Simulation summary

Ca2AgSbO6 (space group P21/m), (12-1) surface | r2SCAN+rVV10 | valence band maximum below the vacuum level 6.80 eV
Rb3YF6 (space group I4/mmm), (101) surface | DFT (r2SCAN) | valence band maximum below the vacuum level 6.41 eV
CGa3N3Si (space group Pmn2_1, #31), (120) surface plane | DFT (r2SCAN) | valence band maximum below the vacuum level 5.37 eV
KLuO2 (space group R-3m, #166), (10-14) surface plane | r2SCAN+rVV10 | valence band maximum below the vacuum level 3.89 eV
Cu2O4Sr (space group P4/mnc, #128), (100) surface plane | DFT (r2SCAN) | valence band maximum below the vacuum level 6.11 eV
gudmundite (FeSSb), (010) surface plane, spin-unpolarized | DFT (r2SCAN) | valence band maximum below the vacuum level 4.80 eV
O5Ti2V (space group C2/c, #15), (10-1) surface plane | DFT (r2SCAN) | valence band maximum below the vacuum level 4.53 eV
BaCuLaTe3 (space group Pnma, #62), (101) surface plane | DFT (r2SCAN) | valence band maximum below the vacuum level 4.84 eV
In5P3Te3 (space group Pc, #7), (010) surface plane | r2SCAN+rVV10 | valence band maximum below the vacuum level 5.12 eV
wurtzstannite CdCu2GeS4, (010) surface plane | DFT (r2SCAN) | valence band maximum below the vacuum level 5.25 eV
wurtz-stannite Ag2CdS4Si, (010) surface plane | DFT (r2SCAN) | valence band maximum below the vacuum level 5.66 eV
CdAlAsS (space group R3m), (11-20) surface | r2SCAN+rVV10 | valence band maximum below the vacuum level 5.84 eV
B2CaO6Zr (space group R-3, #148), (01-12) surface plane | DFT (r2SCAN) | valence band maximum below the vacuum level 7.77 eV
double perovskite La2NiO6Pt, (011) surface plane | DFT (r2SCAN) | valence band maximum below the vacuum level 4.27 eV
spiroffite (Mn2O8Te3), (110) surface plane | r2SCAN+U | valence band maximum below the vacuum level 5.40 eV
O4Sn3 (space group P2_1/c, #14), (100) surface plane | r2SCAN+rVV10 | valence band maximum below the vacuum level 5.31 eV